Computed values

Formula & Symmetry & Theory & Magnetic moment per atom [Bohr magnetons per atom] \\
\hline
Au₁₀MgRb₃ & #65 & DFT (r2SCAN) & 0.00 \\
MgLaCaPN₄ & #82 & DFT (r2SCAN) & 0.00 \\
SrAl2S4 & Fddd & DFT (r2SCAN) & 0.00 \\
ZnTl₂GeTe₄ & #121 & r2SCAN+rVV10 & 0.00 \\
Ta₇PdK₈O₂₃F & #99 & r2SCANh & 0.00 \\
Y2Ge2O7 & C2/m & DFT (r2SCAN) & 0.00 \\
Ti₂BO & #187 & DFT (r2SCAN) & 0.00 \\
Sc4Zr9S24 & C2/m & DFT (r2SCAN) & 0.00 \\
Sc6Rh8Pb3 & P3m1 & DFT (r2SCAN) & 0.00 \\
stannite-type CdCu₂GeTe₄ & - & HSE06+D3 & 0.00 \\
Ga₂Sb₄O₈S & #114 & r2SCAN+rVV10 & 0.00 \\
TlAgMg23Cd7O32 & Cm & r2SCANh & 0.00 \\